DFT-r2SCAN run on PbCuF6 in P-1 finished: theoretical least direct gap = 0.76 eV